Computed values

Al2Be2O5 (Pna2_1, orthorhombic) by DD-r2SCANH → calculated energy gap 9.08 eV
FeMnSi2 (P2_1, monoclinic) by DFT (r2SCAN) → density 6.11 g/cc, energy relative to competing phases 37 meV per atom, E_coh 4.60 eV atom⁻¹, N(E_F) 0.50 per eV per atom